Calculated properties

Fe$_5$Ga$_2$Si [I4/mmm] by r²SCAN → E$_f$ -0.1 eV atom⁻¹
Tl3LaO6 [P21/m] by the study of doping limits (r²SCAN, against HSE06's band edges) → E$_{CBM}$ − E$_{pin}$ for n-type doping -1.23 eV, E$_{pin}$(p-type) − E$_{VBM}$ 1.55 eV
Y$_3$RhGa$_3$ [C2/m] by r²SCAN → B$_0$ 82 GPa
gahnite (zinc aluminate), (100) face by band alignment in G0W0 (on r²SCAN's bands) → E$_{vac}$ − E$_{VBM}$ at the G0W0 level 8.39 eV, G0W0 electron affinity of the most stable surface 1.13 eV
MnPtZn$_2$ [Pmmn], (012) face by r²SCAN → E$_{surf}$ 1.4 J m-2
Sn(SCN)F [Pnma] by HSE06+D3 → calculated smallest direct gap 3.85 eV, calculated SOC-corrected band gap 3.55 eV, theoretical density 3.37 g/cm3, formation energy with respect to competing phases 289 meV per atom
TmRhAl [Pnma], neutral Al vacancy, μ_Al at the Al-rich limit by r²SCAN → E$_{form}$ 2.5 eV
SrBi$_2$ [P2$_1$/m] by r²SCAN+rVV10 → theoretical density 8.28 g/cm3, formation energy with respect to competing phases -13 meV per atom, cohesive energy E$_c$ 3.07 eV atom⁻¹, electronic density of states at the Fermi level N(E$_F$) 0.23 per eV per atom
Na$_3$Sr$_2$TaO$_6$ [Fddd] by r²SCAN → E$_f$ -2.7 eV atom⁻¹
HfZrC [Imma] by r²SCAN, harmonic → lowest zone-center optical phonon frequency from r2SCAN (imaginary modes shown as negative) 126 cm^-1, max. phonon frequency at q = 0 (r2SCAN, without NAC) 642 cm^-1, lowest phonon frequency at cell-doubling wave vectors from r2SCAN (negative values denote imaginary modes) 63 cm^-1, frequency of the leading phonon instability in r²SCAN (negative, 0 if no mode is unstable) 0 cm^-1, ω$_{max}$ (r2SCAN) 642 cm^-1, mode-averaged phonon frequency ω$_{avg}$ from the r2SCAN meta-GGA 295 cm^-1
Na$_2$CdSnS$_4$ [Pmn2$_1$], (110) face by r²SCAN → E$_{surf}$ 0.2 J m-2
Hg$_4$CdS$_5$ [I$\bar{4}$m2] by r²SCAN+rVV10 → G 14 GPa, Young's modulus E 38 GPa